Simulation summary

cubic perovskite potassium cadmium fluoride / DFT-LDA (remark: doubtful) / hole mass (harmonic mean over directions) 0.929 m_e
rhombohedral InGaS₂ (R3m) / PBE+D3(BJ) / hole mass (harmonic mean over directions) 0.314 m_e / shear modulus (Hill average) 19.78 GPa / Young's modulus (Hill average) 49.12 GPa / elastic constant C11 90.21 GPa / elastic constant C12 25.96 GPa
monoclinic HfTiCl₈ (P2) / PBE+D3(BJ) (remark: doubtful) / hole mass (harmonic mean over directions) 1.941 m_e
trigonal MgZnO₂ (P3m1), (101̄0) biaxial strain, ε∥ = +2%, ε⊥ = 0 / DFT (PBEsol) (remark: doubtful) / hole mass (harmonic mean over directions) 0.719 m_e
CdZrO3 (R3c) / vdW-DF2 / hole mass (harmonic mean over directions) 2.407 m_e / shear modulus (Hill average) 62.94 GPa / Young's modulus (Hill average) 164.7 GPa / elastic constant C11 256.7 GPa / elastic constant C12 122.7 GPa
Ge5SiN8 (I-4) / DFT (PBE) (remark: doubtful) / hole mass (harmonic mean over directions) 1.454 m_e
monoclinic Ga₅AlN₆ (Cm), under biaxial strain of +0.8% in the (010) plane / DFT (PBEsol) / hole mass (harmonic mean over directions) 0.400 m_e / energy relative to the unstrained cell 1.775 meV/atom / mean in-plane stress, positive in tension 3.261 GPa
hexagonal SiO₂ (silica) (P6₂22), uniaxial strain ε = +0.75% along [11̄00] / DFT-LDA (remark: doubtful) / hole mass (harmonic mean over directions) 2.411 m_e